DFT results

crystal  case  method  remark  result
loss of one Br atom from adsorbed SiBr2(CH3)2 to the Mo(110) surface, leaving SiBr(CH3)2* and Br*  -  rev-vdW-DF2  this method missed its lab check; the barrier may be too low, as DFT didn't follow the whole path  Ea from the adsorbed reactant 0.15 eV; transition-state energy relative to the gas-phase reactant -0.80 eV
reaction Ru(cymene)(chd)* → Ru(cyclo[C(CH(CH3)2)CHCHC(CH2)CHCH])(chd)* + H* on Ru(0001) precovered with 5.0 H per nm²  1.59 nm² cell, chd: 1,3-cyclohexadiene, cymene: p-cymene  RPBE//rev-vdW-DF2  the search may have missed a lower arrangement of the layer; the reactant is unbound in this method, so this means little  Ea from the adsorbed reactant 0.40 eV